Calculations on HF/α-quartz SiO$_{2}$(0001) (9.7 F nm⁻²) (molecular adsorbate, areal density 0.70 nm⁻²) with RPA+rSE@PBEsol//r²SCAN+rVV10 (remark: not checked against measurements) yield an adsorption energy (negative if bound) of -0.26 eV.